DFT results

A Ga atom (in C2H6GaO; bonded to O and C, and to 2 O of the surface) of the adsorbed product of the step O-GaMe2* + N2O → O-GaMe(OMe)* + N2 (earlier: GaMe3 binds at O-H and loses Me as CH4) on OH-terminated β-Ga2O3(010) with 5.8 terminal and 5.8 bridging hydroxyls per nm² (coverage 0.73 per nm²) was studied in r²SCAN on r²SCAN+rVV10 geometries (remark: the product may have lower forms), where its ground-state q_Bader(Ga) equals 1.68 e, its Q_Bader of Ga (final state, incl. core-hole charge) equals 2.04 e and its extra electrons in the adsorbate's Bader volumes with the core hole relative to the ground state (overestimate of charge transfer) equals 0.32.

Within DFT-r2SCAN, a complex of Al-site Li and Al-site Ga in AlN (charge -2, atom: Ga with 4 N at 1.88 to 1.98 Å, part of the defect) is found to have a Ga Bader charge q (ground state) of 1.59 e.